{"compound": "wurtzite GaAs", "method": "DFT (PBEsol)", "elastic stiffness coefficient c44 [GPa]": 33.22}